Calculated properties

Formula & Space group & Method & Field gradient Vzz (K) [×10²¹ V/m²] & Field gradient's asymmetry (K) & Quadrupole coupling size (K) [MHz] & Highest NQR line (K) [MHz] & Field gradient Vzz (Sn) [×10²¹ V/m²] & Field gradient's asymmetry (Sn) \\
\hline
KSn$_{2}$MoF$_{8}$ (potassium tin molybdenum fluoride) & P-1 & r2SCAN+U & 2.99 & 0.41 & 4.36 & 2.24 & -21.2 & 0.18 \\